First-principles data

[PBE] LiZrSiAs(100) surface [P4/nmm, #129], 5.4 Å thick: work function = 4.14 eV
[MACE-MPA-0+D3(BJ) (machine-learned potential)] Ge2CO2 [I-4m2, #119]: elastic constant C44 = 50.91 GPa, Poisson's ratio (Hill average) = 0.254